AgBSe2 (space group I-42d)
functional: HSE06
mean electron mass: 0.35 m_e

LiAlSe2 (lithium aluminum selenide) (space group #39)
functional: SCAN
mean electron mass: 0.34 m_e

Mn4TaNbO9 (space group #158)
functional: PBEsol
remark: doubtful
mean electron mass: 2.85 m_e

beta-SnSe (space group Cmcm), +1.5% biaxial strain in the (001) plane
functional: r2SCAN+rVV10
remark: doubtful: the gap is so narrow that the bands may be inverted
mean electron mass: 0.20 m_e

CBr3F3Ge (space group #12), lattice fixed to that of CCl3F3Ge
functional: SOGGA11
mean electron mass: 1.91 m_e

2H-silver aluminum oxide, [0001]–[11-20] shear strain: +4.5%
functional: HSE06
mean electron mass: 0.51 m_e

La4TiZrO10 (space group Amm2)
functional: rSCAN
remark: doubtful
mean electron mass: 3.88 m_e

CaIn2SiO6 (space group #9), under 8 GPa pressure
functional: r2SCAN
mean electron mass: 0.37 m_e

Na2Ta2Se3S (space group #156), (0001)-plane biaxial strain: +2%, cell clamped out of plane
functional: r2SCAN
mean electron mass: 0.57 m_e

AgAu3Al4O8 (space group Imm2)
functional: PBEsol
mean electron mass: 0.60 m_e

SrCaSn2O6 (space group #123)
functional: SCAN+rVV10
mean electron mass: 0.23 m_e

SrB2PtO6 (space group #148), biaxially strained by -1.2% in the (0001) plane
functional: LDA
mean electron mass: 2.37 m_e

La2YIn3Se6 (space group #12)
functional: SCAN
mean electron mass: 0.72 m_e

As2S3 (arsenic(III) sulfide) (space group #11), lattice fixed to that of Sb2S3
functional: SOGGA11
remark: doubtful
mean electron mass: 0.15 m_e

K2SrZn2Se3S (space group #1), P1-type order, 44% pairs of dissimilar atoms
functional: PBEsol
remark: doubtful: it relaxed to a cell whose proportions differ from the given one's by over 8%
mean electron mass: 0.23 m_e

PCl5 (space group P21/c)
functional: r2SCAN+D3(BJ)
mean electron mass: 1.18 m_e

9R perovskite barium metasilicate, biaxially strained by +1.5% in the (0001) plane
functional: TM
mean electron mass: 0.40 m_e

ZrP2O6H2 (space group #164), biaxially strained by +1.6% in the (0001) plane
functional: HSE06+D3
mean electron mass: 0.94 m_e

LiSr2AuO4 (space group #123), biaxially strained by +1% in the (001) plane
functional: TASK
mean electron mass: 1.49 m_e

Hf2PtSe4Te2 (space group #8)
functional: r2SCAN+D3(BJ)
mean electron mass: 0.82 m_e

BaZrHf2O7 (space group #5)
functional: SCAN+rVV10
remark: doubtful
mean electron mass: 1.48 m_e

SnS (tin(II) sulfide) (space group #11), (001)-plane biaxial strain: +2%, cell clamped out of plane
functional: optB88-vdW
mean electron mass: 0.23 m_e
measured: unstrained SnS (orthorhombic, Pnma): electron mass = 0.45 m_e (density-of-states)

PbZnTe2 (space group #160), biaxially strained by +1% in the (0001) plane
functional: rVV10
remark: doubtful
mean electron mass: 0.36 m_e

Sb2O3 (space group P21/m), at 6 GPa
functional: rev-vdW-DF2
mean electron mass: 0.59 m_e